Simulation summary

Compound, Space group, Theory, Result
BaCuBr₃, "P2₁/c, no. 14", DFT-HSE06, theoretical minimum direct band gap 4.13 eV; theoretical E_gap with SO coupling 4.12 eV
VCo3Zn2, Cmmm, DFT-r2SCAN, volume 11.7 Å3/atom
ScAuIn, "P-62c, no. 190", DFT-r2SCAN, ħω_p 1.65 eV; root mean square (RMS) electron velocity on the Fermi surface 2.67 ×10⁵ m/s; ρ_0λ product 55.8 ×10⁻¹⁶ Ω m²; plasma frequency along the direction where it is lowest 1.08 eV; largest principal value of ω_p 2.42 eV; ρ × λ (best axis) 30.8 ×10⁻¹⁶ Ω m²
Rb₃CdNp₂O₉, "P3m1, no. 156", r2SCAN+U, number of 5f electrons per neptunium atom in filled states 3.5; mean energy of the filled neptunium 5f states measured from the valence band edge -1.83 eV; number of 2p electrons per oxygen atom in filled states 4.7; mean energy of the filled oxygen 2p states measured from the valence band edge -1.99 eV
BaLaMnTe₄, "P2₁/m, no. 11", r2SCAN+rVV10, number of 5p electrons per barium atom in filled states 6.0; mean energy of the filled barium 5p states measured from the valence band edge -13.63 eV; number of 5d electrons per lanthanum atom in filled states 1.9; number of 4f electrons per lanthanum atom in filled states 0.2; mean energy of the filled lanthanum 4f states measured from the valence band edge -1.60 eV; number of 3d electrons per manganese atom in filled states 5.5
Cu2InSn, Amm2, DFT-r2SCAN, optical reflectivity R at 450 nm 74 %; optical reflectivity R at 550 nm 77 %; optical reflectivity R at 633 nm 75 %; optical reflectivity R at 650 nm 75 %
La₂MgCu₄Si₃, "P-4m2, no. 115", DFT-r2SCAN, average Bader charge of La 1.50 e; average Bader charge of Mg 1.49 e; average Bader charge of Cu -0.63 e; average Bader charge of Si -0.65 e
Ga₂SeO₆, "P4₂/mnm, no. 136", DFT-r2SCAN, volume 9.6 Å3/atom
CaCu2Al9, I41/amd, DFT-r2SCAN, optical absorption per unit volume of a small spherical particle in water between 400 and 700 nm 8.1 μm²/μm³; optical absorption per unit volume of a small spherical particle in water between 700 and 1350 nm 1.8 μm²/μm³
La₂CoInSn, "P4/mmm, no. 123", DFT-r2SCAN, shear modulus G 32.4 GPa; tensile modulus 82.6 GPa; lateral contraction ratio ν 0.28; density ρ 7.02 g/cc; hydrostatic bulk modulus 59.8 GPa; universal anisotropy index A^U 0.70
LiZr₂N₃, "Immm, no. 71", r2SCAN shifted to the HSE06 gap, theoretical absorption onset energy minus bandgap 0.95 eV; direct absorption onset at α = 10 μm⁻¹ 2.81 eV; α_dir(589 nm) 0.019 per μm; ideal solar cell efficiency for a 0.5 μm thick absorber with direct absorption only 7.0 %
BaAu₂GaSi, "P4/nmm, no. 129", DFT-r2SCAN, optical absorption per unit volume of a small spherical particle in water between 400 and 700 nm 24 μm²/μm³; optical absorption per unit volume of a small spherical particle in water between 700 and 1350 nm 6.4 μm²/μm³